When TiAl in No. 123 (L10 structure, in tension along [001], other stresses relaxed) is calculated with DFT (r2SCAN), the distance between the Ti-Al neighbours that the load stretches most (at 0% tensile strain) is 2.842 Å, the distance between the Ti-Al neighbours that the load stretches most (at 1% tensile strain) is 2.852 Å, the distance between the Ti-Al neighbours that the load stretches most (at 2.5% tensile strain) is 2.868 Å, the distance between the Ti-Al neighbours that the load stretches most (at 5% tensile strain) is 2.896 Å, the distance between the Ti-Al neighbours that the load stretches most (at 7.5% tensile strain) is 2.924 Å and the distance between the Ti-Al neighbours that the load stretches most (at 10% tensile strain) is 2.954 Å.